According to DFT-r2SCAN, a 2D form of Zr₂TiS₆ (uniaxially strained in-plane by +2.4%, normal to a shortest lattice vector) has a calculated band gap of 0.89 eV.

At the DFT-r2SCAN level, B2 MoW shows an electronic density of states near the Fermi level (within about 0.2 eV) of 0.469 states/eV per atom.